Computed values

[transition-state theory on HSE06-D3(BJ)//r2SCAN+rVV10] OH-terminated amorphous HfO₂ (6.7 OH nm⁻²), reaction O-H* + HfCp(OMe)3 → O-Hf(OMe)3* + CpH (HfCp(OMe)3 = (cyclopentadienyl)trimethoxohafnium) at a full inhibitor layer of aniline (bound by aniline + OH* → C6H6N* + H2O; 4.2 per nm²), less one molecule per cell,, 1.19 nm² slab cell, gas phase at 10 Pa (remark: not checked against measurements; a higher saddle may lie on the way; one patch of a glass that a learned potential made; the top may be a constrained point on the way into the layer; with estimated vibrations): lg(r_net / s⁻¹) per site, competing pathways excluded, T = 150 °C = -8.2, lg(r_net / s⁻¹) per site, competing pathways excluded, T = 250 °C = -8.4, lg(r_net / s⁻¹) per site, competing pathways excluded, T = 350 °C = -8.5
[transition-state theory on optB88-vdW//r2SCAN+rVV10] clean TiN(100), reaction C3H7O* + H2 → iPrOH + H* at a full inhibitor layer of isopropanol (bound by iPrOH → C3H7O* + ½ H2; 5.0 per nm²), 1.78 nm² slab cell, gas phase at 10 Pa (remark: r2SCAN+rVV10 missed its lab check on layers' densities and losses; the reference surface relaxed to a lower form): lg(r_net / s⁻¹) per site, competing pathways excluded, T = 150 °C = -13.1, lg(r_net / s⁻¹) per site, competing pathways excluded, T = 250 °C = -9.0, lg(r_net / s⁻¹) per site, competing pathways excluded, T = 350 °C = -6.4, lg(r_net / s⁻¹) per site, competing pathways excluded, T = 450 °C = -4.5
[transition-state theory on rev-vdW-DF2//r2SCAN+rVV10] fluorine-functionalized amorphous SiO₂ at a coverage of 4.1 F/nm², reaction F* + Hf(MeCp)2Me(OMe) → OMe* + Hf(MeCp)2MeF (Hf(MeCp)2Me(OMe) = methoxo(methyl)bis(methylcyclopentadienyl)hafnium), 1.45 nm² slab cell, gas phase at 10 Pa (remark: this method missed its lab check on sticking probabilities; a higher saddle may lie on the way; an unconfirmed saddle; from a constrained structure, not a true saddle; one patch of a glass that a learned potential made; the slab has a lower form): log10 of the reverse rate constant in s⁻¹ at 250 °C = 2.7, log10 of the reactive sticking coefficient at 250 °C = -9.8